Calculated properties

Calculations on the (11-20) face of Mg<sub>2</sub>Cd<sub>2</sub>Se<sub>3</sub>Te (P3m1) (6.6 Å thick) with PBE yield a surface energy of 0.29 J/m2.
Calculations on the (110) face of rock-salt silver(I) chloride (15.4 Å thick) with PBEsol yield a surface energy of 0.38 J/m2.
With optB88-vdW, we obtain for the (0001) face of ReRu<sub>3</sub> (P6<sub>3</sub>/mmc) (6.4 Å thick) (remark: doubtful: it includes the strain energy of another functional's geometry) a surface energy of 2.88 J/m2.
Calculations on the (100) face of B<sub>3</sub>As<sub>2</sub>Sb (Imm2) (3.5 Å thick) with MACE-MPA-0 (machine-learned potential) yield a surface energy of 0.74 J/m2.
With PBE, we obtain for the (0001) face of D019 Mg<sub>0.25</sub>Cd<sub>0.75</sub> (P6<sub>3</sub>/mmc) (10.0 Å thick) (remark: doubtful: it includes the strain energy of another functional's geometry) a surface energy of 0.32 J/m2.
Calculations on the (010) face of NbW<sub>2</sub>SiGe<sub>5</sub> (Cm) (4.7 Å thick) with PBEsol yield a surface energy of 1.86 J/m2.
Calculations on the (110) face of TiVMnFe (P4mm) (8.1 Å thick) with PBE (remark: doubtful: it includes the strain energy of another functional's geometry) yield a surface energy of 2.75 J/m2.
Experimentally, In (I4/mmm) has a mean surface energy of 0.63 J/m² (generally measured just below the melting point). Calculations on the (110) face of indium metal (Im-3m) (7.9 Å thick) with LDA yield a surface energy of 0.46 J/m2.
Calculations on the (100) face of BaSeS<sub>3</sub> (P2<sub>1</sub>/m) (21.7 Å thick) with PBEsol yield a surface energy of 0.32 J/m2.
Calculations on the (100) face of CSi<sub>3</sub> (Fmm2) (10.2 Å thick) with PBE yield a surface energy of 1.11 J/m2.
Calculations on the (11-20) face of zinc germanium dinitride (R3m) (9.7 Å thick) with rVV10 (remark: doubtful: it includes the strain energy of another functional's geometry) yield a surface energy of 1.39 J/m2.
Calculations on the (111) surface of fluorite-type CoSi2 (Fm-3m) (9.2 Å film) with AM05 (remark: doubtful: it includes the strain energy of another functional's geometry) yield a surface energy of 1.76 J/m2.